First-principles data

r²SCAN predicts that Cu₂ZnO₄ (I4₁/amd, #141) has a density of 5.574 g/cm³, a mean distance to the nearest neighbour of 1.855 Å, a lattice constant a of 5.426 Å, a lattice constant c of 10.38 Å and a shortest distance from Cu to another atom of 1.837 Å.
PBEsol gives K₂Ga₂As₃ (P2₁/c, #14) ([100] axis strained uniaxially by +1.5%) a mean electron mass of 0.16 electron masses.
r²SCANh predicts that InAl3Sb2As2 (R3m) (-2.25% biaxial strain in the (0001) plane, other dimensions held) has a calculated band gap of 0.67 eV.
vdW-DF3-opt1 predicts that Tl₂TeCl₄I₂ (I4/m, #87) has a volume of 31.3 Å³ per atom.